{"formula": "hafnium(IV) oxide", "case": "slab cut parallel to the (101) plane, thickness ≈ 9 Å, S substituted for the outermost O", "xc": "PBEsol", "electron affinity χ [eV]": 4.7}
{"formula": "InAl4P3As2", "sg": "Cm, No. 8", "xc": "PBE", "mean atomic volume [Å³ per atom]": 23}